Cd3Se2Te (space group I-4m2) by PBEsol (remark: without LO-TO splitting) -> top zone-centre optical mode 179 1/cm